Computed values

Q: What does HSE06 ΔSCF on r2SCAN geometries give for a Ga atom (with a share of the trapped electrons; neighbours O at 1.89, 1.89 and 1.91 Å; nearest metal In at 2.73 Å; 1.66 Å from the defect) at an O vacancy (charge 0; the missing O was bonded to 2 In and 1 Ga; nearest metals In at 1.5 Å, Ga at 1.7 Å, In at 2.5 Å, Zn at 3.2 Å and In at 3.5 Å) in low-density amorphous structure of InGaZnO4 at 5.53 grams per cubic centimetre (remark: not checked against measurements; a learned potential made the glass)?
A: The core-level Ga 2p binding-energy shift (relative to its element's mean in the defect-free film) is -0.33 eV.